| compound | symmetry | theory | abs. cross section per particle volume (small sphere in water, 400–700 nm) [μm²/μm³] | abs. cross section per particle volume (small sphere in water, 700–1350 nm) [μm²/μm³] |
|---|---|---|---|---|
| Y2PdZn5 | No. 63 | r2SCAN | 26 | 3.2 |
| Y2Pd4AlSn3 | P-4m2 | r2SCAN | 25 | 7.2 |
| Ca2La3Ni2 | C2/m | r2SCAN | 23 | 5.3 |
| LaMg4Zn2 | No. 136 | r2SCAN | 17 | 3.3 |
| Zr2CAs | No. 194 | r2SCAN | 12 | 7.8 |
| CaPdSn | No. 62 | r2SCAN | 23 | 6.5 |
| Hf4Ga3 | P6/mmm | r2SCAN | 12 | 4.1 |
| SrCu2Al | No. 160 | r2SCAN | 41 | 4.9 |
| B2 TiPt | - | r2SCAN | 22 | 4.0 |
| Fe7Co | No. 47 | r2SCAN | 15 | 6.1 |
| Sc2TaFe | No. 99 | r2SCAN | 16 | 4.8 |
| Zr4CoGa12 | Im-3m | r2SCAN | 13 | 4.2 |
| Zr5H8 | I4/m | r2SCAN | 19 | 6.2 |
| Pd2TeSe2 | No. 11 | r2SCAN | 23 | 5.2 |
| Sr2PtSn2 | No. 12 | r2SCAN | 19 | 8.2 |
| TiMn3Ga2C2 | No. 156 | r2SCAN | 12 | 4.1 |
| ZrPdZn | Cmcm | r2SCAN | 16 | 6.0 |
| Sc5SbTe5 | No. 12 | r²SCAN+rVV10 | 12 | 8.3 |
| Ca2ZnIn | Fm-3m | r2SCAN | 24 | 8.2 |
| Sc6PtAs2S3 | No. 12 | r2SCAN | 17 | 12 |
| AgAu7Ga3 | No. 12 | r2SCAN | 17 | 2.7 |
| ScPtAs | No. 216 | r2SCAN | 7.4 | 2.1 |
| PtGeSb | No. 14 | r2SCAN | 6.6 | 2.6 |
| RhGeO4 | No. 65 | r2SCAN | 6.2 | 10 |
| AgGa2Al6 | C2/c | r2SCAN | 4.5 | 1.3 |
| La2Rh3Ga | No. 166 | r2SCAN | 12 | 4.3 |
| Y2Au3Al4Si | No. 115 | r2SCAN | 15 | 6.4 |
| Ta3PdAu | No. 107 | r2SCAN | 11 | 5.1 |
| Y2RhPd | No. 123 | r2SCAN | 27 | 6.7 |
| LaYRhPt | Amm2 | r2SCAN | 15 | 5.1 |
| Ti2CrIr2AgAl2 | P-4m2 | r2SCAN | 11 | 4.4 |
| La2Ir2AsPO2 | No. 99 | r2SCAN | 10 | 6.6 |